At the HSE06 level, the Ga(Si)-O(C) complex in 4H-SiC (4H polytype, charge 0, spin 1/2, on the hexagonal site of Si and the quasi-cubic site of C, about C1 symmetry, nucleus: Si with 4 C at 1.88 to 1.89 Å, 2.9 Å from the atom with the most spin) (remark: the isotropic part lacks core polarization) shows a ²⁹Si isotropic hf coupling (Axx + Ayy + Azz)/3 of -31.5 MHz and an A_dip(²⁹Si) (A∥ = A_iso + 2A_dip) of -1.28 MHz.